{"formula": "aqueous cleavage of the Si-N bond of Si(OSi(OH)3)(OH)2-NHSiH3 (a cluster model of nitride with silica on it) by acid hydrolysis with H3O⁺", "case": "extra explicit waters: 3, etchant: 1 M, mechanism: associative", "xc": "LC-ωPBE-D3(BJ)/SMD//B3LYP-D4", "remark": "this method missed its lab check; ωB97M-V's Si-N barriers are far below those from measured etch rates", "Gibbs energy barrier at 25 °C (largest rise from the reactants or any minimum reached first) [kJ/mol]": 45.9, "log10 of the Eyring rate per bond in s⁻¹ (25 °C, 1 mol/L of etchant)": 4.8}
{"formula": "the aqueous cleavage of the Si-H bond of SiH(GeH3)2-H (a cluster model of SiGe) by HF", "case": "3 further explicit waters, etchant at 1 mol/L, an alternative to the lowest path found, direct path with no adduct", "xc": "ωB97M-V/SMD//B3LYP-D4", "remark": "this method missed its lab check", "Gibbs energy barrier at 25 °C (largest rise from the reactants or any minimum reached first) [kJ/mol]": 93.5}
{"formula": "Ge–H cleavage of Ge(GeH3)3-H by OH⁻ (germanium cluster model, aqueous)", "case": "with 3 extra water molecules treated explicitly, 1 mol L⁻¹ etchant, direct pathway involving no adduct", "xc": "LC-ωPBE-D3(BJ)/SMD//B3LYP-D4", "remark": "this method missed its lab check; rough, as its top isn't a saddle; ωB97M-V's barriers for Ge and SiGe are far above those from measured etch rates", "Gibbs energy barrier at 25 °C (largest rise from the reactants or any minimum reached first) [kJ/mol]": 136.2, "log10 of the Eyring rate per bond in s⁻¹ (25 °C, 1 mol/L of etchant)": -11.1}
{"formula": "the aqueous cleavage of the Ge-O bond of GeF3-OGe(OH)3 (a cluster model of GeO2) by HCl", "case": "3 further explicit waters, etchant at 1 mol/L, its parts already together, associative path", "xc": "r2SCAN-D4/SMD//B3LYP-D4", "remark": "this method missed its lab check", "Gibbs energy barrier at 25 °C (largest rise from the reactants or any minimum reached first) [kJ/mol]": 22.0, "log10 of the Eyring rate per bond in s⁻¹ (25 °C, 1 mol/L of preassociated etchant)": 8.9}
{"formula": "the aqueous cleavage of the Si-N bond of SiF3-N(SiH3)2 (a cluster model of silicon nitride) by F⁻", "case": "3 further explicit waters, etchant at 1 mol/L, associative path", "xc": "ωB97M-V/C-PCM//B3LYP-D4", "remark": "this method missed its lab check; ωB97M-V's Si-N barriers are far below those from measured etch rates", "Gibbs energy barrier at 25 °C (largest rise from the reactants or any minimum reached first) [kJ/mol]": 60.2, "log10 of the Eyring rate per bond in s⁻¹ (25 °C, 1 mol/L of etchant)": 2.3}
{"formula": "breaking of the silicon-silicon bond in Si(OH)F2-SiH3 (a molecular model of silicon) by HF under aqueous conditions", "case": "extra explicit waters: 3, etchant: 1 M, mechanism: associative", "xc": "PBE0-D3(BJ)/SMD//B3LYP-D4", "remark": "this method missed its lab check", "Gibbs energy barrier at 25 °C (largest rise from the reactants or any minimum reached first) [kJ/mol]": 97.8, "log10 of the Eyring rate per bond in s⁻¹ (25 °C, 1 mol/L of etchant)": -4.3}
{"formula": "Si-Si scission by NH2O⁻(aq) (Si model cluster: SiH2(SiH3)-SiH3)", "case": "extra explicit waters: 3, etchant: 1 M, mechanism: associative", "xc": "ωB97M-V/C-PCM//B3LYP-D4", "remark": "this method missed its lab check", "Gibbs energy barrier at 25 °C (largest rise from the reactants or any minimum reached first) [kJ/mol]": 55.1, "log10 of the Eyring rate per bond in s⁻¹ (25 °C, 1 mol/L of etchant)": 3.1}
{"formula": "hydrolytic Si–N scission by the acid H3O⁺(aq) in a Si(NH2)2F-NH2 cluster representing silicon nitride", "case": "extra explicit waters: 3, etchant: 1 M, mechanism: associative", "xc": "ωB97M-V/SMD//B3LYP-D4", "remark": "this method missed its lab check; ωB97M-V's Si-N barriers are far below those from measured etch rates", "Gibbs energy barrier at 25 °C (largest rise from the reactants or any minimum reached first, even off the path) [kJ/mol]": 43.6, "log10 of the Eyring rate per bond in s⁻¹ (25 °C, 1 mol/L of etchant)": 5.2}
{"formula": "ClO⁻-mediated Ge–Ge bond oxidation of the Ge model cluster Ge(GeH3)(OH)2–GeH3 in water", "case": "extra explicit H2O: 3, etchant: 1 mol/L, reaction type: multistep oxidation", "xc": "PBE0-D3(BJ)/SMD//B3LYP-D4", "remark": "this method missed its lab check; ωB97M-V's barriers for Ge and SiGe are far above those from measured etch rates", "Gibbs energy barrier at 25 °C (largest rise from the reactants or any minimum reached first) [kJ/mol]": 71.4, "log10 of the Eyring rate per bond in s⁻¹ (25 °C, 1 mol/L of etchant)": 0.3}
{"formula": "OH⁻-mediated Si–N bond breaking in the Si(NH2)F2-NHSiH3 cluster model of silicon nitride in water", "case": "extra explicit waters: 3, etchant: 1 M, mechanism: associative", "xc": "PBE0-D3(BJ)/SMD//B3LYP-D4", "remark": "this method missed its lab check; ωB97M-V's Si-N barriers are far below those from measured etch rates", "Gibbs energy barrier at 25 °C (largest rise from the reactants or any minimum reached first) [kJ/mol]": 48.6, "log10 of the Eyring rate per bond in s⁻¹ (25 °C, 1 mol/L of etchant)": 4.3}
{"formula": "aqueous cleavage of the Ga-O bond of [Ga(OH)3-OSi(OH)3]⁻ (a cluster model of a silicate of Ga) by F⁻", "case": "3 additional explicit waters, etchant concentration 1 mol/L, via initial coordination of the entering group to the metal", "xc": "r2SCAN-D4/SMD//B3LYP-D4", "remark": "this method missed its lab check; continuum solvation is poor at so high a charge; the metal has fewer neighbors than in many solids, so may react far more easily than its film; the metal may hold too few waters; ωB97M-V's barriers on metals are below measured ones; forms with a further bridge, which can be much lower, were left out", "Gibbs energy barrier at 25 °C (largest rise from the reactants or any minimum reached first) [kJ/mol]": 48.1, "log10 of the Eyring rate per bond in s⁻¹ (25 °C, 1 mol/L of etchant)": 4.4}
{"formula": "H3PO4-mediated Si–N bond cleavage in the Si(OH)3-NH2 cluster model of SiN_x in water", "case": "1 further explicit water, etchant at 1 mol/L, associative path", "xc": "r2SCAN-D4/SMD//B3LYP-D4", "remark": "this method missed its lab check; ωB97M-V's Si-N barriers are far below those from measured etch rates", "Gibbs energy barrier at 25 °C (largest rise from the reactants or any minimum reached first) [kJ/mol]": 25.2, "log10 of the Eyring rate per bond in s⁻¹ (25 °C, 1 mol/L of etchant)": 8.4}
{"formula": "wet-etch reaction in which aqueous HF2⁻ cleaves the Si-N bond of SiH3-NHSiH3 (a molecular model of polysilazane or H-rich nitride)", "case": "extra explicit waters: 3, etchant: 1 M, mechanism: associative", "xc": "ωB97M-V/SMD//B3LYP-D4", "remark": "this method missed its lab check; ωB97M-V's Si-N barriers are far below those from measured etch rates", "Gibbs energy barrier at 25 °C (largest rise from the reactants or any minimum reached first) [kJ/mol]": 44.7, "log10 of the Eyring rate per bond in s⁻¹ (25 °C, 1 mol/L of etchant)": 5.0, "log10 of the second-order Eyring rate constant per bond in L mol⁻¹ s⁻¹ (25 °C, dilute limit)": 5.0}
{"formula": "hydrolytic cleavage of the silicon–oxygen bond of the SiO2 model compound Si(OSiH3)(OH)F-OSiH3 facilitated by aqueous H3PO4", "case": "extra explicit waters: 3, etchant: 1 M, mechanism: associative", "xc": "PBE0-D3(BJ)/SMD//B3LYP-D4", "remark": "this method missed its lab check", "Gibbs energy barrier at 25 °C (largest rise from the reactants or any minimum reached first) [kJ/mol]": 64.9, "log10 of the Eyring rate per bond in s⁻¹ (25 °C, 1 mol/L of etchant)": 1.4}
{"formula": "OH⁻-mediated Si–N bond breaking in the Si(NHSiH3)F2-NHSiH3 cluster model of silicon nitride in water", "case": "extra explicit waters: 3, etchant: 1 M, mechanism: associative", "xc": "r2SCAN-D4/SMD//B3LYP-D4", "remark": "this method missed its lab check; ωB97M-V's Si-N barriers are far below those from measured etch rates", "Gibbs energy barrier at 25 °C (largest rise from the reactants or any minimum reached first) [kJ/mol]": 43.4, "log10 of the Eyring rate per bond in s⁻¹ (25 °C, 1 mol/L of etchant)": 5.2}
{"formula": "the aqueous cleavage of the Ge-F bond of [GeF5-F]²⁻ by acid hydrolysis with H3O⁺", "case": "3 further explicit waters, etchant at 1 mol/L, dissociative path", "xc": "ωB97M-V/SMD//B3LYP-D4", "remark": "this method missed its lab check", "Gibbs energy barrier at 25 °C (largest rise from the reactants or any minimum reached first) [kJ/mol]": 67.3, "log10 of the Eyring rate per bond in s⁻¹ (25 °C, 1 mol/L of etchant)": 1.0, "log10 of the second-order Eyring rate constant per bond in L mol⁻¹ s⁻¹ (25 °C, dilute limit)": 1.0}
{"formula": "H3PO4 attack on a Si(CH2SiH3)(OH)2-NHSiH3 cluster representing SiCN with Si–N bond rupture in aqueous medium", "case": "extra explicit waters: 3, etchant: 1 M, mechanism: associative", "xc": "r2SCAN-D4/SMD//B3LYP-D4", "remark": "this method missed its lab check; ωB97M-V's Si-N barriers are far below those from measured etch rates", "Gibbs energy barrier at 25 °C (largest rise from the reactants or any minimum reached first) [kJ/mol]": 35.6, "log10 of the Eyring rate per bond in s⁻¹ (25 °C, 1 mol/L of etchant)": 6.6}
{"formula": "the aqueous oxidation of the Si-H bond of Si(SiH3)3-H (a cluster model of silicon) by peracetic acid", "case": "3 further explicit waters, etchant at 1 mol/L, one-step oxidation", "xc": "ωB97M-V/C-PCM//B3LYP-D4", "remark": "this method missed its lab check; B3LYP-D4 and ωB97M-V disagree, so the saddle may be misplaced; probably too high, as this functional overestimates saddles with a long O-O bond", "Gibbs energy barrier at 25 °C (largest rise from the reactants or any minimum reached first) [kJ/mol]": 149.4, "log10 of the Eyring rate per bond in s⁻¹ (25 °C, 1 mol/L of etchant)": -13.4}
{"formula": "aqueous oxidation of the Si-H bond of Si(SiH3)(PH2)(OH)-H (a cluster model of silicon with phosphorus) by H2O2", "case": "extra explicit H2O: 3, etchant: 1 mol/L, reaction type: multistep oxidation", "xc": "PBE0-D3(BJ)/SMD//B3LYP-D4", "remark": "this method missed its lab check", "Gibbs energy barrier at 25 °C (largest rise from the reactants or any minimum reached first) [kJ/mol]": 99.2, "log10 of the Eyring rate per bond in s⁻¹ (25 °C, 1 mol/L of etchant)": -4.6}
{"formula": "water-induced Si–Si bond scission in the SiH2(OH)-SiH(SiH3)2 cluster model of silicon in aqueous solution", "case": "extra explicit H2O: 3, medium: pure water, mechanism: direct with no adduct", "xc": "LC-ωPBE-D3(BJ)/SMD//B3LYP-D4", "remark": "this method missed its lab check", "Gibbs energy barrier at 25 °C (largest rise from the reactants or any minimum reached first) [kJ/mol]": 96.9, "log10 of the Eyring rate per bond in s⁻¹ (25 °C, in pure water)": -4.2}
{"formula": "aqueous cleavage of the Hf-O bond of Hf(OH)3-OAl(OH)2(H2O) (a cluster model of doped or mixed HfO2) by HCl", "case": "3 extra explicit H2O, [preassociated etchant] = 1 M, via initial coordination of the entering group to the metal", "xc": "ωB97M-V/C-PCM//B3LYP-D4", "remark": "this method missed its lab check; the metal has fewer neighbors than in many solids, so may react far more easily than its film; the metal may hold too few waters; ωB97M-V's barriers on metals are below measured ones; forms with a further bridge, which can be much lower, were left out", "Gibbs energy barrier at 25 °C (largest rise from the reactants or any minimum reached first) [kJ/mol]": 59.9, "log10 of the Eyring rate per bond in s⁻¹ (25 °C, 1 mol/L of preassociated etchant)": 2.3}
{"formula": "HBr attack on a Ga(OH)2(H2O)-AsH2 cluster representing GaAs with Ga–As bond rupture in aqueous medium", "case": "3 extra explicit H2O, [preassociated etchant] = 1 M, via initial coordination of the entering group to the metal", "xc": "ωB97M-V/SMD//B3LYP-D4", "remark": "this method missed its lab check; the metal has fewer neighbors than in many solids, so may react far more easily than its film; the metal may hold too few waters; ωB97M-V's barriers on metals are below measured ones", "Gibbs energy barrier at 25 °C (largest rise from the reactants or any minimum reached first) [kJ/mol]": 78.7, "log10 of the Eyring rate per bond in s⁻¹ (25 °C, 1 mol/L of preassociated etchant)": -1.0}
{"formula": "cleavage of the In–N bond by aqueous HF2⁻ in the In(OH)F(H2O)-NHIn(OH)2(H2O) cluster model of InN", "case": "3 addl. explicit H2O, 1 M etchant, alt. path (not lowest found), ligand association at the metal first", "xc": "PBE0-D3(BJ)/SMD//B3LYP-D4", "remark": "this method missed its lab check; the metal has fewer neighbors than in many solids, so may react far more easily than its film; the metal may hold too few waters; ωB97M-V's barriers on metals are below measured ones; forms with a further bridge, which can be much lower, were left out", "Gibbs energy barrier at 25 °C (largest rise from the reactants or any minimum reached first) [kJ/mol]": 71.6}
{"formula": "cleavage of the Si–Ge bond by aqueous HF2⁻ in the SiH2(OH)-Ge(GeH3)3 cluster model of SiGe", "case": "extra explicit waters: 3, etchant: 1 M, mechanism: associative", "xc": "LC-ωPBE-D3(BJ)/SMD//B3LYP-D4", "remark": "this method missed its lab check; ωB97M-V's barriers for Ge and SiGe are far above those from measured etch rates", "Gibbs energy barrier at 25 °C (largest rise from the reactants or any minimum reached first) [kJ/mol]": 61.2, "log10 of the Eyring rate per bond in s⁻¹ (25 °C, 1 mol/L of etchant)": 2.1}
{"formula": "OH⁻-mediated Si–N bond breaking in the SiF3-NHSi(OH)3 cluster model of silicon nitride in water", "case": "3 additional explicit waters, etchant concentration 1 mol/L, associative mechanism, alternative to the lowest-energy path located", "xc": "LC-ωPBE-D3(BJ)/SMD//B3LYP-D4", "remark": "this method missed its lab check; ωB97M-V's Si-N barriers are far below those from measured etch rates", "Gibbs energy barrier at 25 °C (largest rise from the reactants or any minimum reached first) [kJ/mol]": 64.4}
{"formula": "cleavage of the Si–Ge bond by aqueous OH⁻ in the Si(GeH3)2(OH)-GeH3 cluster model of SiGe", "case": "extra explicit waters: 3, etchant: 1 M, mechanism: associative", "xc": "ωB97M-V/C-PCM//B3LYP-D4", "remark": "this method missed its lab check; ωB97M-V's barriers for Ge and SiGe are far above those from measured etch rates", "Gibbs energy barrier at 25 °C (largest rise from the reactants or any minimum reached first) [kJ/mol]": 49.3, "log10 of the Eyring rate per bond in s⁻¹ (25 °C, 1 mol/L of etchant)": 4.2}
{"formula": "the aqueous cleavage of the Ge-O bond of Ge(OH)3-OGe(OH)3 (a cluster model of GeO2) by NH2OH (by its O)", "case": "3 further explicit waters, etchant at 1 mol/L, an alternative to the lowest path found, associative path", "xc": "r2SCAN-D4/SMD//B3LYP-D4", "remark": "this method missed its lab check", "Gibbs energy barrier at 25 °C (largest rise from the reactants or any minimum reached first) [kJ/mol]": 47.7}
{"formula": "aqueous cleavage of the B-O bond of [B(OH)3-OH]⁻ by H2O2 (keeping its O-O bond)", "case": "explicit solvation by 3 extra waters, 1 molar etchant, dissociative channel", "xc": "DLPNO-CCSD(T)/CBS//B3LYP-D4 plus ωB97M-V/SMD solvation", "remark": "this method missed its lab check", "Gibbs energy barrier at 25 °C (largest rise from the reactants or any minimum reached first) [kJ/mol]": 55.0, "log10 of the Eyring rate per bond in s⁻¹ (25 °C, 1 mol/L of etchant)": 3.2}
{"formula": "aqueous oxidation of the Si-Si bond of SiH(OH)-SiH2 in the ring SiH(OH)(SiH2)4 (a cluster model of amorphous silicon) by HO2⁻", "case": "extra explicit H2O: 3, etchant: 1 mol/L, reaction type: multistep oxidation", "xc": "r2SCAN-D4/SMD//B3LYP-D4", "remark": "this method missed its lab check", "Gibbs energy barrier at 25 °C (largest rise from the reactants or any minimum reached first) [kJ/mol]": 29.6, "log10 of the Eyring rate per bond in s⁻¹ (25 °C, 1 mol/L of etchant)": 7.6}
{"formula": "aqueous Si-Si bond oxidation reaction SiH2(OH)-Si(OH)3 + H2O2 (cluster model of silicon)", "case": "alternative path (not the lowest found) via multi-step oxidation, 3 extra explicit waters, 1 M etchant", "xc": "LC-ωPBE-D3(BJ)/SMD//B3LYP-D4", "remark": "this method missed its lab check", "Gibbs energy barrier at 25 °C (largest rise from the reactants or any minimum reached first) [kJ/mol]": 107.9}
{"formula": "Ge–H bond breaking by F⁻ attack on GeH(SiH3)2-H in water (cluster model for SiGe)", "case": "3 additional explicit water molecules, 1 M etchant, direct pathway without an adduct, not the lowest path found", "xc": "ωB97M-V/SMD//B3LYP-D4", "remark": "this method missed its lab check; ωB97M-V's barriers for Ge and SiGe are far above those from measured etch rates", "Gibbs energy barrier at 25 °C (largest rise from the reactants or any minimum reached first) [kJ/mol]": 184.0}
{"formula": "aqueous cleavage of the Si-O bond of Si(OSi(OH)3)2F-OSi(OH)3 (a cluster model of SiO2) by acid hydrolysis with H3O⁺", "case": "3 additional explicit waters, etchant concentration 1 mol/L, associative mechanism, alternative to the lowest-energy path located", "xc": "ωB97M-V/SMD//B3LYP-D4", "remark": "this method missed its lab check; probably too high, as the hydronium must stay beside the bond", "Gibbs energy barrier at 25 °C (largest rise from the reactants or any minimum reached first) [kJ/mol]": 95.7}